Calculated properties

optB86b-vdW run on Al2 Ni1 Ta1 (I-4m2), uniaxial [001] strain of -3% finished: mean atomic volume = 14.5 Å3/atom